When La3Pd2Ge4 [C2/m] is calculated with DFT (r2SCAN), the electrons per atom (filled shells, Ge 4s) is 1.3, the band centre from the Fermi level (filled shells, Ge 4s) is -8.47 eV, the electrons per atom (filled shells, Ge 4p) is 2.9 and the band centre from the Fermi level (filled shells, Ge 4p) is -2.43 eV.